First-principles data

ordered TaAlOBr0.5Cl3.5 (space group P1)
functional: r2SCAN+rVV10
D_calc: 4.127 g/cm³
average nearest-neighbor distance ⟨dNN⟩: 2.255 Å
a: 6.341 Å
cell length b: 7.696 Å
c: 7.988 Å
mean distance between the Al site and its first-shell neighbors: 2.969 Å

C26H26F2N2S3 (space group P-1)
functional: rVV10
D_calc: 1.350 g/cm³
average nearest-neighbor distance ⟨dNN⟩: 1.192 Å
a: 8.534 Å
cell length b: 12.63 Å
c: 12.84 Å
mean distance between the F site and its first-shell neighbors: 1.355 Å

Pb2HfNbO6 (space group I4mm)
functional: r²SCAN
D_calc: 9.323 g/cm³
average nearest-neighbor distance ⟨dNN⟩: 2.125 Å
a: 5.825 Å
c: 8.206 Å
shortest Pb nearest-neighbor distance: 2.593 Å

TaNb3N4 (space group Cm)
functional: r²SCAN
D_calc: 10.05 g/cm³
average nearest-neighbor distance ⟨dNN⟩: 2.202 Å

CsAuBr2I (space group I4/mmm)
functional: r²SCAN
D_calc: 5.380 g/cm³
average nearest-neighbor distance ⟨dNN⟩: 2.822 Å
a: 7.951 Å
c: 12.04 Å
mean distance d_avg of the 6 nearest atoms from the Au site: 2.878 Å
experiment: a = 7.849, c = 11.407 Å (tetragonal distorted perovskite, powder X-ray diffraction)

Sc4S (space group Cmce)
functional: r²SCAN
D_calc: 3.026 g/cm³
average nearest-neighbor distance ⟨dNN⟩: 2.508 Å
a: 6.891 Å
cell length b: 12.19 Å
c: 5.537 Å
mean distance d_avg of the 6 nearest atoms from the S site: 2.506 Å

ordered CdS0.625Se0.25Te0.125 (space group P3m1)
functional: HSE
D_calc: 5.075 g/cm³
average nearest-neighbor distance ⟨dNN⟩: 2.586 Å
a: 4.265 Å
c: 27.94 Å
mean distance d_avg of the 4 nearest atoms from the Cd site: 2.617 Å

Tl2CaPbBr6 (space group Fm-3m)
functional: HSE
D_calc: 4.814 g/cm³
average nearest-neighbor distance ⟨dNN⟩: 3.109 Å
a: 11.61 Å
mean distance d_avg of the 12 nearest atoms from the Tl site: 4.107 Å

RuZr5N5 (space group C2/m)
functional: r²SCAN
D_calc: 7.388 g/cm³
average nearest-neighbor distance ⟨dNN⟩: 2.213 Å
a: 10.06 Å
cell length b: 4.618 Å
c: 6.418 Å
interaxial angle β in the conventional cell: 109.0 deg

Ba2MnNbO6 (space group Fm-3m), spins alternating (001) planes
functional: r²SCAN
D_calc: 6.461 g/cm³
average nearest-neighbor distance ⟨dNN⟩: 2.137 Å

Ta4WCr3N4 (space group Amm2)
functional: r²SCAN
D_calc: 13.62 g/cm³
average nearest-neighbor distance ⟨dNN⟩: 2.120 Å
a: 3.021 Å
cell length b: 6.031 Å
c: 14.98 Å
mean distance d_avg of the 5 nearest atoms from the Ta site: 2.190 Å

VIr4Co3 (space group I4/mmm)
functional: r²SCAN
remark: doubtful
D_calc: 16.10 g/cm³
average nearest-neighbor distance ⟨dNN⟩: 2.579 Å
a: 3.804 Å
c: 14.20 Å
mean distance d_avg of the 12 nearest atoms from the Co site: 2.632 Å

B6P3AsSb2 (space group P3m1)
functional: r²SCAN
D_calc: 4.668 g/cm³
average nearest-neighbor distance ⟨dNN⟩: 2.021 Å
a: 3.415 Å
c: 16.77 Å
mean distance d_avg of the 4 nearest atoms from the B site: 2.095 Å

Nb4Ta3Mo2 (space group P-3m1)
functional: r²SCAN
D_calc: 11.74 g/cm³
average nearest-neighbor distance ⟨dNN⟩: 2.763 Å
a: 4.644 Å
c: 8.376 Å
mean distance between the Ta site and its first-shell neighbors: 2.972 Å

CoAuInSb (space group Pm), Pm order with 50% unlike pairs
functional: r²SCAN
D_calc: 10.29 g/cm³
average nearest-neighbor distance ⟨dNN⟩: 2.606 Å

LaNi4Ag (space group F-43m)
functional: r²SCAN
D_calc: 9.056 g/cm³
average nearest-neighbor distance ⟨dNN⟩: 2.626 Å
a: 7.069 Å
mean distance d_avg of the 6 nearest atoms from the Ni site: 2.499 Å